Calculated properties

crystal & case & method & remark & result \\
\hline
the reaction SiH3N(CH3)2* → SiH2N(CH3)2* + H* on Si-terminated CoSi2(111) & - & optB88-vdW//rev-vdW-DF2 & the same calculation in rev-vdW-DF2 missed its lab check; the saddle is mainly another motion than the bond's breaking & forward activation barrier from the adsorbed reactant 0.49 eV; transition-state energy referenced to the vapour-phase reactant -0.54 eV \\
gaseous AlMe2(OEt)⁺ & doublet, cation of: ethoxodimethylaluminium & ωB97X-D3(BJ) & - & zero-point energy E$_{ZP}$ 3.830 eV \\